{"formula": "nitrogen incorporated in place of oxygen in an amorphous In-Ga-O network (In-to-Ga ratio of 3 to 1)", "case": "at an O site originally bonded to In at 2.13 Å, In at 2.21 Å, In at 2.31 Å, In at 2.64 Å, Fermi level at the conduction band minimum, against ½N2 and ½O2", "xc": "DD-PBE0", "remark": "a learned potential made the glass; not checked against measurements, and a related check on crystals missed; a single hole may be bound too weakly; one site in one model", "formation energy of the defect in the 0 charge state [eV]": 4.61}
{"formula": "gas-phase protolysis Ir(C2H4)2Cp + HI → Ir(C2H4)2I + CpH", "xc": "ωB97X-D3(BJ)", "ΔSr(T = 298 K, P = 1 bar) [J/(mol K)]": 40.2, "zero-point energy correction to the reaction enthalpy [kJ mol⁻¹]": 7.8}
{"formula": "rupture by HF in an aqueous medium of the germanium-germanium bond in the Ge(SiH3)2(OH)-GeH3 cluster used to model SiGe", "case": "3 further explicit waters, etchant at 1 mol/L, direct path with no adduct", "xc": "ωB97M-V/SMD//B3LYP-D4", "remark": "this method missed its lab check", "Gibbs free energy of association of the separated reactants into the reactant complex at 25 °C [kJ mol⁻¹]": 18.0, "Gibbs free energy of the transition state (Ge–F formation, Ge–Ge cleavage and 4 H transfers) relative to the separated reactants at 25 °C [kJ mol⁻¹]": 138.3, "ΔG of the product complex vs. separated reactants (25 °C) [kJ mol⁻¹]": 5.9}
{"formula": "the transition state of the gas-phase reaction MoO2Br2 + SiH(OSiH3)3 → MoO2(Si(OSiH3)3)Br + HBr", "case": "singlet path; second reactant: a molecular model of a hydride; surface modeled: silica", "xc": "ωB97X-D3(BJ)", "remark": "another of the model's groups binds in the highest saddle, which may lie too low", "breaking Mo–Br bond length [Å]": 2.80, "Mo-Br Mayer bond order (breaking bond)": 0.53, "breaking H–Si bond length [Å]": 2.04, "H-Si Mayer bond order (breaking bond)": 0.10, "incipient Mo–Si bond distance [Å]": 2.65, "Mayer bond order of the incipient Mo···Si bond": 0.72}